{"formula": "Bi2In2Pd3Co3", "sg": "No. 25", "xc": "GGA-PBE", "net spin moment [μ_B/atom]": 0.3}
{"formula": "FeRuBi2O6", "sg": "No. 146", "case": "(0001) biaxial strain, ε = +2%", "xc": "GGA-PBEsol", "net spin moment [μ_B/atom]": 0.4}
{"formula": "CsVMo2O8", "sg": "P-3m1", "case": "at 4 GPa", "xc": "PBE+U", "net spin moment [μ_B/atom]": 0.2}
{"formula": "Mn2GaO4", "sg": "Fd-3m", "xc": "r²SCAN", "net spin moment [μ_B/atom]": 1.3}
{"formula": "Mn3CrO8", "sg": "No. 12", "xc": "GGA-PBE", "net spin moment [μ_B/atom]": 0.1}
{"formula": "Pd3Co3FeMn", "sg": "No. 47", "case": "applied [100]–[001] shear of +3%", "xc": "DFT-LDA", "net spin moment [μ_B/atom]": 1.3}
{"formula": "ScNi5Al7", "sg": "Imm2", "xc": "GGA-PBE", "net spin moment [μ_B/atom]": 0.0}
{"formula": "VSn2PtS8", "case": "sheet", "xc": "HSE", "net spin moment [μ_B/atom]": 0.1}
{"formula": "PtCoFe2", "sg": "No. 160", "xc": "r²SCAN", "net spin moment [μ_B/atom]": 2.0}
{"formula": "Co3Pd", "sg": "Imm2", "case": "spins ferromagnetic", "xc": "r²SCAN", "net spin moment [μ_B/atom]": 1.5}
{"formula": "CuVOTe", "sg": "P4/nmm", "case": "+1% biaxial strain in the (001) plane", "xc": "PBE+U", "net spin moment [μ_B/atom]": 0.5}
{"formula": "Ni4MnCo2Pd", "sg": "No. 115", "xc": "LDA (VWN)", "net spin moment [μ_B/atom]": 1.1}